We ran CCSD(T)//ωB97X-D3(BJ) on the gas-phase reaction CH3CH2OH + SiH(NH2)3 → H2 + Si(NH2)3(OCH2CH3) (second reactant: a molecular model of a hydride on nitride; surface modeled: silicon nitride) (remark: not checked against measurements) and found that its reaction enthalpy at 298 K is -112.5 kJ/mol. When a surface Mo atom (bonded to 10 Mo, and to N of the adsorbate; 0.1 Å above the adsorbate-free surface's top heavy atom) beside intact adsorbed pyridine on bare Mo(110) (coverage 0.89 per nm²) is calculated with r2SCAN+rVV10, the shortest bond length Mo-Mo is 2.72 Å, the longest bond length Mo-Mo is 3.15 Å and the bond length Mo-N (to the adsorbate) is 2.08 Å. We ran rev-vdW-DF2//r2SCAN+rVV10 on the etch step *Pt + *F → PtF(g) (the Pt is an adatom, and takes F from the terrace) on Pt(111) with a terrace F coverage of 0.9 nm⁻² (surface unit cell of 1.07 nm²) (remark: not checked against measurements; another form of the site takes a further ligand with no barrier; its electronic state is in doubt; the saddle may be that of another motion) and found that its activation barrier is 0.24 eV and its reverse barrier (from the adsorbed products) is 1.21 eV. We ran r2SCAN molecular dynamics on the Si PKA in trisilicon tetranitride (β-Si₃N₄ lattice, 182 atoms, T = 0 K, primary knock-on atom with 4 bonds to N, launched about 3° from directly away from one bond partner, at 68° to the vector to a bonded neighbour and 87° to c, aimed to miss the N atom 4.8 Å ahead by 1.4 Å) (remark: not checked against measurements) and found that its energy stored in the relaxed damage (after a recoil of 39.1 eV) is 17.71 eV and its energy stored in the relaxed damage (after a recoil of 42.8 eV) is 17.71 eV. When diffusion of the Sn_Ta-Vac_Ta complex in elemental tantalum in Im-3m, #229 (path: the lowest for long-range travel) is calculated with r2SCAN, the migration barrier is 1.01 eV. When gaseous MoCl5(NHMe2) is calculated with ωB97M-V//PBE0-D3(BJ), the ground-state spin multiplicity is 2. We ran r2SCAN on a (-113) twinning interface in monoclinic HfO₂ (remark: not checked against measurements) and found that its work of cleaving the perfect crystal on the boundary's planes is 4.14 J/m². When an H atom (neighbours Zn at 1.68 Å (which has 3 O), Zn at 1.78 Å (3 O); nearest O at 2.66 and 2.71 Å; H at 1.98 Å) with the most spin in its sphere at an O vacancy holding two H (charge +1; as two H on metals; the missing O was bonded to 1 In and 3 Zn; nearest metals Zn at 1.9 Å, Zn at 2.1 Å, Zn at 2.2 Å, In at 2.4 Å and Zn at 3.0 Å) in a-In-Zn-O (cation ratio In:Zn = 1:3) is calculated with HSE06 on r2SCAN geometries (remark: a learned potential made the glass; the structure isn't a minimum in HSE06; this form is never the stable one in HSE06), the isotropic ¹H hyperfine coupling is 631 MHz, the principal ¹H hyperfine value (smallest in size) is 628 MHz, the principal ¹H hyperfine value (middle in size) is 630 MHz and the principal ¹H hyperfine value (largest in size) is 634 MHz. When Pca2_1 HfO₂:(Al,Ce) with 6.25% Al and 3.12% Ce on the cation sublattice and 1.56% charge-compensating V_O on the O sublattice (σ = 0, single SQS configuration, Hf₂₉Al₂CeO₆₃) is calculated with r2SCAN+rVV10 (remark: not checked against measurements), the lattice constant a is 5.229 Å, the lattice constant b is 5.013 Å and the lattice constant c is 5.032 Å. We ran LAK on r2SCAN geometries on an In atom (bonded to 5 O; 3.28 Å from the defect) at interstitial H (charge -1; as H on metal; nearest metals In at 1.8 Å, Ga at 2.2 Å, Zn at 2.3 Å, In at 3.1 Å and In at 3.3 Å) in amorphous In-Ga-Zn oxide (In:Ga:Zn = 3:1:2) (remark: such values missed their lab check, which had only other elements; a learned potential made the glass; usually not the lowest form at this charge; the sign means little, as η is near 1) and found that its quadrupole coupling C_Q of ¹¹⁵In is -160 MHz. We ran RPBE on the Σ21 (541)[-111] symmetric tilt grain boundary in CsCl-type IrAl (remark: not checked against measurements) and found that its work of separation is 2.54 J/m². We ran r2SCAN on a vacancy of O next to a vacancy of O in Si2N2O in Cmc21 (in its lowest form at each charge) (remark: not checked against measurements) and found that its relaxation volume (charge -1, Fermi level at the valence band top) is -13.7 Å³ and its relaxation volume (charge -1, Fermi level at the conduction band bottom) is -24.3 Å³. When near-interfacial V_O in an amorphous SiO₂/InGaZnO₄ bilayer, both layers amorphous (1.2 Å deep in a-InGaZnO₄, measured from interface 2) is calculated with HISS (remark: one site in one model; one charge is only metastable; the glass itself may hold the carrier; an unsure charge correction; the same calculation in HSE06 missed its lab check), the transition level above valence band of amorphous InGaZnO4 (0/-1) is 4.28 eV and the transition level above valence band of amorphous InGaZnO4 (0/-2) is 3.76 eV. When zinc blende GaN with Be on 2.08% of the cation sites and O on 2.08% of the anion sites (stress-free, one quasi-random Ga47BeN47O cell) is calculated with r2SCAN (remark: not checked against measurements), the lattice constant a is 4.490 Å. When P substituting for Ti at the coincidence interface of C54 TiSi2(001) with Si-terminated 3C-SiC(111) (1 solute atom/0.59 nm², supercell matching 3:7 surface cells, rotation θ = 10.7°, ε(SiC) = 1.6%, 1%, with a < b < c) is calculated with r2SCAN (remark: this method missed its lab check; an idealized interface, with no sites tried inside the SiC; the two sides sheared, so it depends on the coverage; includes a transfer of charge that parted faces wouldn't have), the Rice-Wang change in the work of separation per solute atom (negative if embrittling) (solute on the SiC fracture surface) is -2.11 eV and the change in the work of separation per area (solute on the SiC fracture surface) is -0.57 J/m². When tricarbonyl(trimethylenemethane)ruthenium adsorbed on a full inhibitor layer of acetylacetone (enol) (bound by Hacac + OH* → C5H7O2* + H2O; 3.0 per nm²) on hydroxylated monoclinic ZrO₂(-111) facet bearing 4.5 bridging OH groups per square nanometer (1.33 nm² slab cell, gas phase at 10 Pa) is calculated with transition-state theory on rev-vdW-DF2//r2SCAN+rVV10 (remark: not checked against measurements; with estimated vibrations), the log10 of the equilibrium fractional coverage by the intact molecule, ignoring reactions (250 °C) is -10.4.